LuSc3CS3 in Amm2 by TM => electronic DOS in a window of about ±0.4 eV centered on the Fermi energy 0.315 states/eV per atom